Calculated properties

KHg2PdF8 (space group P-1)
functional: r2SCAN
average Bader charge of K: 0.90 e
average Bader charge of Hg: 1.33 e
average Bader charge of Pd: 1.62 e
average Bader charge of F: -0.65 e

hexagonal AuCo6P4 (space group P-6m2)
functional: r2SCAN
average Bader charge of Co: 0.24 e
average Bader charge of Au: -0.03 e
average Bader charge of P: -0.35 e

rhombohedral Gd2Pd6Si (space group R-3m)
functional: r2SCAN
average Bader charge of Gd: 1.67 e
average Bader charge of Pd: -0.70 e
average Bader charge of Si: 0.88 e

monoclinic Cl9Na2Nb3 (space group C2/m)
functional: r2SCAN
average Bader charge of Na: 0.91 e
average Bader charge of Nb: 1.39 e
average Bader charge of Cl: -0.67 e